1. BaTaO3 (Pm-3m): DFT-PBE bulk modulus 178 GPa